Computed values

According to PET-MAD (a learned potential), a Σ11(332) grain boundary in Mo with its roomy atom taken out has a mean segregation energy ΔE<sub>seg</sub> per point defect of -2.64 eV and a GB expansion e<sub>GB</sub> of 0.171 Å. At the PET-MAD (a learned potential) level, the Mo Σ9(114) GB with S substituted at the compressed site shows a mean segregation energy ΔE<sub>seg</sub> per point defect of -2.24 eV and a GB expansion e<sub>GB</sub> of 0.596 Å. According to PET-MAD (a learned potential), the Cu Σ5(100) twist boundary with V_Cu at the compressed site has a mean segregation energy ΔE<sub>seg</sub> per point defect of -0.0753 eV, a grain boundary excess energy of 1.38 J/m^2 and a GB expansion e<sub>GB</sub> of 0.504 Å. According to PET-MAD (a learned potential, grain ang: 16, relaxed ang: 12), the Ru (20-21) GB with O (site 1) and H (site 3) interstitials and Cl substituting for Ru at the loose site has a mean segregation energy ΔE<sub>seg</sub> per point defect of -0.985 eV and a GB expansion e<sub>GB</sub> of 1.09 Å. At the PET-MAD (a learned potential) level, the Cu Σ9(221) GB with two C interstitials (sites 2 and 3) and one substitutional C atom (large-volume site) shows a mean segregation energy ΔE<sub>seg</sub> per point defect of -0.822 eV, a grain boundary excess energy of -1.19 J/m^2 and a GB expansion e<sub>GB</sub> of 1.17 Å. At the r2SCAN level, a Σ11(113) rhodium grain boundary with boron segregated to interstices 1 and 2 shows a mean segregation energy ΔE<sub>seg</sub> per point defect of -0.402 eV, a grain boundary excess energy of -0.572 J/m^2, a GB expansion e<sub>GB</sub> of 1.08 Å and an area-specific resistance of 0.7215 fΩ m². At the r2SCAN level, the Σ13(134) Mo grain boundary with a vacant tight Mo site, co-doped with O in interstitial position 3 and C on the open Mo site shows a mean segregation energy ΔE<sub>seg</sub> per point defect of -1.21 eV, a grain boundary excess energy of 1.58 J/m^2, a GB expansion e<sub>GB</sub> of 1.55 Å and an area-specific resistance of 1.299 fΩ m². According to PET-MAD (a learned potential), a (21-30) grain boundary in Ru with O for its roomy atom and S for its tight atom has a mean segregation energy ΔE<sub>seg</sub> per point defect of -0.961 eV, a grain boundary excess energy of 0.498 J/m^2 and a GB expansion e<sub>GB</sub> of 1.04 Å. According to PET-MAD (a learned potential), a Σ3(112) grain boundary in Mo with O in hole 2 and S for its tight atom has a mean segregation energy ΔE<sub>seg</sub> per point defect of -1.80 eV and a GB expansion e<sub>GB</sub> of 1.75 Å. At the r2SCAN (relaxing) level, a Σ = 7 (111) twist boundary in copper with P replacing the tightly packed Cu atom shows a mean segregation energy ΔE<sub>seg</sub> per point defect of -0.234 eV, a grain boundary excess energy of 0.318 J/m^2 and a GB expansion e<sub>GB</sub> of 0.421 Å. According to PET-MAD (a learned potential, grain ang: 18, relaxed ang: 12), a Σ11(113) grain boundary in Ir with substitutional P at the loose site has a mean segregation energy ΔE<sub>seg</sub> per point defect of -0.938 eV, a grain boundary excess energy of -0.759 J/m^2 and a GB expansion e<sub>GB</sub> of 1.28 Å. According to r2SCAN (on a learned potential's structure, coarse mesh), the Si-decorated Rh Σ5(210) grain boundary (one Si atom in each of interstitial voids 1 and 2) has a mean segregation energy ΔE<sub>seg</sub> per point defect of -0.647 eV and a grain boundary excess energy of 0.178 J/m^2. At the r2SCAN (on a learned potential's structure, coarse mesh) level, the Ru(20-21) GB with O_i at site 1 and O_i at site 3 shows a mean segregation energy ΔE<sub>seg</sub> per point defect of -1.29 eV and a grain boundary excess energy of -0.717 J/m^2. According to PET-MAD (a learned potential), a Σ27(115) grain boundary in Ir with Cl for its roomy atom has a mean segregation energy ΔE<sub>seg</sub> per point defect of -2.42 eV and a GB expansion e<sub>GB</sub> of 0.877 Å. According to PET-MAD (a learned potential), the Cu Σ5(310) GB (2× cell) with C_i (site 1) + O_Cu (loose site) has a mean segregation energy ΔE<sub>seg</sub> per point defect of -0.485 eV, a grain boundary excess energy of 0.565 J/m^2 and a GB expansion e<sub>GB</sub> of 0.824 Å. According to r2SCAN (relaxing), a Σ = 5 (210) boundary in cobalt containing fluorine in interstitial void 1 has a mean segregation energy ΔE<sub>seg</sub> per point defect of -1.37 eV, a grain boundary excess energy of -0.127 J/m^2 and a GB expansion e<sub>GB</sub> of 0.948 Å. According to PET-MAD (a learned potential), the Cu Σ9(114) GB with S substituted at the compressed site has a mean segregation energy ΔE<sub>seg</sub> per point defect of 0.261 eV, a grain boundary excess energy of 0.839 J/m^2 and a GB expansion e<sub>GB</sub> of 0.877 Å. According to r2SCAN, a 2-fold supercell of the Σ3(112) molybdenum grain boundary with carbon in interstice 2 and sulfur replacing the host atom at the tight site has a mean segregation energy ΔE<sub>seg</sub> per point defect of -0.862 eV, a grain boundary excess energy of -0.455 J/m^2, a GB expansion e<sub>GB</sub> of 0.809 Å and an area-specific resistance of 0.9023 fΩ m². According to r2SCAN, Ir Σ5(210) GB (×2 cell) + P_i (site 1) + B_i (site 2) has a mean segregation energy ΔE<sub>seg</sub> per point defect of -1.70 eV, a grain boundary excess energy of -0.0251 J/m^2, a GB expansion e<sub>GB</sub> of 0.757 Å and an area-specific resistance of 0.6894 fΩ m². At the PET-MAD (a learned potential) level, Cu Σ3(112) GB + O_i (site 1, 3× cell) shows a mean segregation energy ΔE<sub>seg</sub> per point defect of -0.698 eV and a GB expansion e<sub>GB</sub> of 0.351 Å. According to PET-MAD (a learned potential), Mo Σ5(310) GB + C_i (site 2, ×3 cell) has a mean segregation energy ΔE<sub>seg</sub> per point defect of -2.17 eV and a GB expansion e<sub>GB</sub> of 0.275 Å. According to r2SCAN (relaxing), a Σ9(221) grain boundary in Ir with Si at interstitial site 1 has a mean segregation energy ΔE<sub>seg</sub> per point defect of -0.896 eV, a GB expansion e<sub>GB</sub> of 0.700 Å and an area-specific resistance of 0.7019 fΩ m². At the PET-MAD (a learned potential) level, the Ru(20-23) GB with Cl_i at site 1 shows a mean segregation energy ΔE<sub>seg</sub> per point defect of -1.90 eV, a grain boundary excess energy of 0.511 J/m^2 and a GB expansion e<sub>GB</sub> of 0.665 Å. At the r2SCAN level, a Σ27(115) grain boundary in Cu with C in hole 1 and S for its roomy atom and its tight atom taken out shows a mean segregation energy ΔE<sub>seg</sub> per point defect of -0.652 eV, a grain boundary excess energy of 0.0515 J/m^2, a GB expansion e<sub>GB</sub> of 1.72 Å and an area-specific resistance of 0.7584 fΩ m². According to PET-MAD (a learned potential), a Σ13(510) grain boundary in W with B in hole 1 and B in hole 2 and B in hole 3 has a mean segregation energy ΔE<sub>seg</sub> per point defect of -2.73 eV and a GB expansion e<sub>GB</sub> of 0.928 Å. According to r2SCAN, a Ru (10-14) grain boundary with C at interstitial sites 1 and 3 and O at interstitial site 2 has a mean segregation energy ΔE<sub>seg</sub> per point defect of -1.32 eV, a grain boundary excess energy of -0.447 J/m^2 and a GB expansion e<sub>GB</sub> of 0.796 Å. According to PET-MAD (a learned potential), the C-doped Ru (21-30) GB (substitutional, tight site) has a mean segregation energy ΔE<sub>seg</sub> per point defect of -0.345 eV and a GB expansion e<sub>GB</sub> of 0.306 Å. At the r2SCAN level, the Co Σ5(210) GB (2× cell) with C_i (site 1) + P_Co (tight site) shows a mean segregation energy ΔE<sub>seg</sub> per point defect of -0.737 eV, a grain boundary excess energy of 0.574 J/m^2 and a GB expansion e<sub>GB</sub> of 0.655 Å. According to PET-MAD (a learned potential, grain ang: 16), the Ru (10-13) grain boundary with substitutional S at both the loose and tight sites has a mean segregation energy ΔE<sub>seg</sub> per point defect of -0.7 eV and a GB expansion e<sub>GB</sub> of 1.09 Å. At the r2SCAN (on a learned potential's structure, mesh ang: 32) level, Mo Σ3(111) GB + O (interstitial, site 1) shows a mean segregation energy ΔE<sub>seg</sub> per point defect of -2.44 eV and a grain boundary excess energy of -0.185 J/m^2. According to PET-MAD (a learned potential), the B-decorated Ru (10-11) grain boundary (interstitial site 1 + tight substitutional site) has a mean segregation energy ΔE<sub>seg</sub> per point defect of -0.975 eV and a GB expansion e<sub>GB</sub> of 1.04 Å. According to PET-OMATPES (a learned potential), the S-decorated Co Σ5(310) grain boundary (one S atom in each of interstitial voids 1 and 3) has a mean segregation energy ΔE<sub>seg</sub> per point defect of -1.99 eV, a grain boundary excess energy of -1.82 J/m^2 and a GB expansion e<sub>GB</sub> of 1.09 Å.